Calculations on 237Np Mössbauer spectroscopy of Li6NpO6Rb (space group #166) with DFT (r2SCAN) yield an isomer shift against NpAl2 (Np) of -38 mm/s.
Calculations on 237Np Mössbauer spectroscopy of CoN3NpRb (space group #2) with DFT (r2SCAN) yield an isomer shift against NpAl2 (Np) of -30 mm/s.
With r²SCAN+rVV10, we obtain for 237Np Mössbauer spectroscopy of NpPtRbS3 (space group #63) an isomer shift against NpAl2 (Np) of 2 mm/s.
Calculations on 237Np Mössbauer spectroscopy of BaNpO6Pt (space group #149) with DFT (r2SCAN) yield an isomer shift against NpAl2 (Np) of -59 mm/s.
Calculations on 237Np Mössbauer spectroscopy of Cs2NpSe6Y2 (space group #12) with r²SCAN+rVV10 yield an isomer shift against NpAl2 (Np) of -1 mm/s.
With DFT (r2SCAN), we obtain for 237Np Mössbauer spectroscopy of F8KNp (space group #129) an isomer shift against NpAl2 (Np) of -79 mm/s, a quadrupole coupling (Np) of 127.57 mm/s, a field gradient Vzz (Np) of 65.2 ×10²¹ V/m² and a field gradient's asymmetry (Np) of 0.00.
Calculations on 237Np Mössbauer spectroscopy of La2NpS5 (space group #62) with DFT (r2SCAN) yield an isomer shift against NpAl2 (Np) of -2 mm/s.
Calculations on 237Np Mössbauer spectroscopy of Ba2NpS6U (space group #14) with r²SCAN+rVV10 yield an isomer shift against NpAl2 (Np) of 14 mm/s.
Calculations on 237Np Mössbauer spectroscopy of Ag2Br9NpRb3 (space group #164) with DFT (r2SCAN) yield an isomer shift against NpAl2 (Np) of 2 mm/s.
Calculations on the 237Np Mössbauer spectrum of K3NpPu3S8 (space group R-3m) with r²SCAN+rVV10 yield an isomer shift against NpAl2 (Np) of 2 mm/s.
With r²SCAN+rVV10, we obtain for 237Np Mössbauer spectroscopy of Ag3I8Np (space group #166) an isomer shift against NpAl2 (Np) of 2 mm/s.
Calculations on the 237Np Mössbauer spectrum of Rb2YNpSe4 (space group P2/m) with r²SCAN+rVV10 yield an isomer shift against NpAl2 (Np) of 24 mm/s.
With DFT (r2SCAN), we obtain for 237Np Mössbauer spectroscopy of HfNpO6Sr (space group #163) an isomer shift against NpAl2 (Np) of -60 mm/s.
Calculations on the 237Np Mössbauer spectrum of LiNpSbS4 (space group Imma) with r²SCAN+rVV10 yield an isomer shift against NpAl2 (Np) of -4 mm/s.
With DFT (r2SCAN), we obtain for 237Np Mössbauer spectroscopy of MgNpS5Sr2 (space group #36) an isomer shift against NpAl2 (Np) of -3 mm/s.
Calculations on 237Np Mössbauer spectroscopy of Na2NpS3 (space group #12) with DFT (r2SCAN) yield an isomer shift against NpAl2 (Np) of -4 mm/s.
Calculations on the 237Np Mössbauer spectrum of K3Bi3NpS8 (space group R-3m) with r²SCAN+rVV10 yield an isomer shift against NpAl2 (Np) of -6 mm/s.
With r²SCAN+rVV10, we obtain for 237Np Mössbauer spectroscopy of ordered Na1.5Li0.5NpTe3 (space group #12) an isomer shift against NpAl2 (Np) of 7 mm/s.
Calculations on the 237Np Mössbauer spectrum of NaLa2NpO6 (space group P21/c) with DFT (r2SCAN) yield an isomer shift against NpAl2 (Np) of -38 mm/s.
With DFT (r2SCAN), we obtain for 237Np Mössbauer spectroscopy of Np2Sb (space group #194) an isomer shift against NpAl2 (Np) of 10 mm/s.
With r²SCAN+rVV10, we obtain for the 237Np Mössbauer spectrum of Ba2CdNpS5 (space group Cmc21) an isomer shift against NpAl2 (Np) of -2 mm/s.
With r²SCAN+rVV10, we obtain for the 237Np Mössbauer spectrum of K2NpGeTe4 (space group P2/m) an isomer shift against NpAl2 (Np) of 4 mm/s.
With DFT (r2SCAN), we obtain for 237Np Mössbauer spectroscopy of CrNpOS2 (space group #12) an isomer shift against NpAl2 (Np) of 22 mm/s.
Calculations on 237Np Mössbauer spectroscopy of Ba2Cs2NpO6 (space group #12) with DFT (r2SCAN) yield an isomer shift against NpAl2 (Np) of -59 mm/s.